Computed values

With r2SCAN, we obtain for a sheet of CoTeS in P3m1 (1 layer) (remark: doubtful: it includes the strain energy of another functional's geometry) an E_form of -0.2 eV atom⁻¹.

Calculations on Pd₆Ag₂B (111) in Fm3̄m, #225 (18.5 Å thick) with PET-OMat-S (machine-learned potential) yield a surface energy per unit area of 1.1 J m-2.

Calculations on the (10-10) surface of Hf3Au2CuAl3 in P-62m (17.5 Å film) with LDA yield a work function φ of 3.8 eV.

With HSE06, we obtain for a Vac(H)× center (12-fold site) in gamma-gadolinium(III) hydride (24-atom simulation cell, Gd-rich chemical potentials) (remark: doubtful: it includes the strain energy of another functional's geometry) a ΔEf of 0.0 eV.

With r2SCAN, we obtain for an O(C) center (site 4 of 5) in Ta₅TiC₅Si in Cm, #8 (6.67% O-doped) a lattice parameter a of 10.39 angstrom, a b lattice parameter of 3.102 angstrom, a unit-cell edge length c of 10.09 angstrom, an avg. dopant–NN distance (5 neighbors) of 2.219 angstrom and a per-atom volume change ΔV/V0 of -1.066 %.

With GFN1-xTB (tight binding), we obtain for a Sb(S) center (next to 3 Nb) in NbPtS₄ in P3̄m1, #164 (on 1 of 16 sublattice sites) (remark: doubtful: it relaxed to a cell whose proportions differ from the given one's by over 8%) a mean density of states in a window of roughly ±0.4 eV centred on EF of 0.672 states/eV per atom.

Calculations on Cu₂Ge₃O₈ (100) in C2/m, #12 (9.6 Å thick) with r2SCAN+D3(BJ) (remark: not the ground state) yield an ionization potential (IP) of 6.2 eV.

With r2SCAN+SOC, we obtain for an Al(Si) center in MgScAu₂Si₂ in Amm2, #38 (on 1 of 8 sublattice sites) (remark: doubtful: it includes the strain energy of another functional's geometry) a substitutional energy of 0.2 eV.

Calculations on Ga substituting for C in B6C in R-3m (1 in 8) with r2SCAN yield a mean density of states in a window of roughly ±0.4 eV centred on EF of 0.068 states/eV per atom.

Calculations on Sr substituting for K in Rb3KCu2P2 in Pm (1 in 6) with HSE06 yield a calculated maximum gap around the Fermi energy of 1.654 eV and a calculated gap between the highest occupied and lowest unoccupied levels of 0.000 eV.

With r2SCAN, we obtain for Al₂PAs (100) in Pca2₁, #29 (10.2 Å thick) an ionization potential (IP) of 5.8 eV.

Calculations on a Vac(Pd)× center (site 2 of 5) in Mg₃Pd₁₂Ag in P4/mmm, #123 (32-atom supercell, elemental reference states) with OFR2 (remark: doubtful: it includes the strain energy of another functional's geometry) yield a ΔEf of 1.2 eV.

Calculations on a Co(Ni) center (site 1 of 3) in MnFe₅Ni₆ in P4/mmm, #123 (8.33% Co-doped) with r2SCAN yield a lattice parameter a of 2.577 angstrom, a unit-cell edge length c of 20.57 angstrom, an avg. dopant–NN distance (12 neighbors) of 2.506 angstrom and a per-atom volume change ΔV/V0 of 0.340 %.

With HSE06, we obtain for a Tl(In) center in InPS₃Se in P1, #1 (25% Tl-doped) a lattice parameter a of 5.828 angstrom, a b lattice parameter of 5.942 angstrom, a unit-cell edge length c of 6.155 angstrom, an avg. dopant–NN distance (4 neighbors) of 2.593 angstrom and a per-atom volume change ΔV/V0 of 0.691 %.

With r2SCAN, we obtain for HgGaAlS₃Se in P1, #1 an electron effective mass m* of 0.21 m_e.

With MS2, we obtain for a Lu(Mg) center in antifluorite dimagnesium silicide (on 1 of 32 sublattice sites) a calculated maximum gap around the Fermi energy of 0.566 eV and a calculated gap between the highest occupied and lowest unoccupied levels of 0.000 eV. When undoped Mg2Si (antifluorite, Fm-3m) is measured, the band gap is 0.77 eV (0 K).